Simulation summary

According to r2SCAN+rVV10, amorphous Si60B40 oxide (remark: a learned potential made the glass) has a vL of 4.97 km s⁻¹ and a transverse sound velocity of 2.92 km s⁻¹.
According to r2SCAN+rVV10, amorphous Si0.35Al0.31B0.2P0.14O1.815 (remark: a learned potential made the glass) has a vL of 5.62 km s⁻¹ and a transverse sound velocity of 3.27 km s⁻¹.
At the r2SCAN+rVV10 level, amorphous boron silicon aluminum oxynitride (Si/(B+Si+Al) = 0.19, Al/(B+Si+Al) = 0.17, N/(N+O) = 0.05) (remark: a learned potential made the glass) shows a vL of 4.92 km s⁻¹ and a transverse sound velocity of 2.78 km s⁻¹.
According to r2SCAN+rVV10, amorphous Si0.38Ba0.35B0.27O1.515 (remark: a learned potential made the glass) has a vL of 4.24 km s⁻¹ and a transverse sound velocity of 2.14 km s⁻¹.
At the r2SCAN+rVV10 level, amorphous Si0.63Ti0.25B0.12O1.94 (remark: a learned potential made the glass) shows a vL of 4.90 km s⁻¹ and a transverse sound velocity of 2.99 km s⁻¹.
According to r2SCAN+rVV10, amorphous Si0.5B0.25Li0.25O1.5 (remark: a learned potential made the glass) has a vL of 5.44 km s⁻¹ and a transverse sound velocity of 3.23 km s⁻¹.
According to r2SCAN+rVV10, amorphous Si0.5B0.22Zn0.18Al0.1O1.66 (remark: a learned potential made the glass; the cells have voids) has a vL of 5.10 km s⁻¹ and a transverse sound velocity of 2.95 km s⁻¹.
At the r2SCAN+rVV10 level, amorphous Si67B19Al14 oxide (remark: a learned potential made the glass; the cells have voids) shows a vL of 5.52 km s⁻¹ and a transverse sound velocity of 3.33 km s⁻¹.
At the r2SCAN+rVV10 level, amorphous silicon aluminum calcium boron oxynitride (Al/(Si+Al+Ca+B) = 0.27, Ca/(Si+Al+Ca+B) = 0.19, B/(Si+Al+Ca+B) = 0.16, N/(N+O) = 0.38) (remark: a learned potential made the glass) shows a vL of 6.96 km s⁻¹ and a transverse sound velocity of 4.00 km s⁻¹.
According to r2SCAN+rVV10, amorphous silicon barium aluminum boron oxynitride (Ba/(Si+Ba+Al+B) = 0.06, Al/(Si+Ba+Al+B) = 0.05, B/(Si+Ba+Al+B) = 0.05, N/(N+O) = 0.22) (remark: a learned potential made the glass) has a vL of 5.90 km s⁻¹ and a transverse sound velocity of 3.53 km s⁻¹.
According to r2SCAN+rVV10, amorphous silicon aluminum boron strontium oxynitride (Al/(Si+Al+B+Sr) = 0.15, B/(Si+Al+B+Sr) = 0.14, Sr/(Si+Al+B+Sr) = 0.13, N/(N+O) = 0.36) (remark: a learned potential made the glass) has a vL of 6.97 km s⁻¹ and a transverse sound velocity of 3.94 km s⁻¹.
At the r2SCAN+rVV10 level, amorphous silicon boron oxynitride (B/(Si+B) = 0.16, N/(N+O) = 0.83) (remark: a learned potential made the glass) shows a vL of 9.52 km s⁻¹ and a transverse sound velocity of 5.52 km s⁻¹.
At the r2SCAN+rVV10 level, amorphous silicon boron oxynitride (B/(Si+B) = 0.09, N/(N+O) = 0.24) (remark: a learned potential made the glass) shows a vL of 6.66 km s⁻¹ and a transverse sound velocity of 3.89 km s⁻¹.
At the r2SCAN+rVV10 level, amorphous silicon zirconium boron oxynitride (Zr/(Si+Zr+B) = 0.24, B/(Si+Zr+B) = 0.07, N/(N+O) = 0.5) (remark: a learned potential made the glass) shows a vL of 6.99 km s⁻¹ and a transverse sound velocity of 3.93 km s⁻¹.
At the r2SCAN+rVV10 level, amorphous aluminum boron oxynitride (B/(Al+B) = 0.2, N/(N+O) = 0.24) (remark: a learned potential made the glass) shows a vL of 8.07 km s⁻¹ and a transverse sound velocity of 4.42 km s⁻¹.
At the r2SCAN+rVV10 level, amorphous Si78B22 oxynitride with 36% N (remark: a learned potential made the glass) shows a vL of 7.31 km s⁻¹ and a transverse sound velocity of 4.28 km s⁻¹.
According to r2SCAN+rVV10, amorphous aluminum boron oxynitride (B/(Al+B) = 0.28, N/(N+O) = 0.36) (remark: a learned potential made the glass) has a vL of 8.43 km s⁻¹ and a transverse sound velocity of 4.65 km s⁻¹.
According to r2SCAN+rVV10, amorphous Nb0.76Ta0.13W0.11O2.55 (remark: a learned potential made the glass; the cells have voids) has a vL of 4.00 km s⁻¹ and a transverse sound velocity of 2.27 km s⁻¹.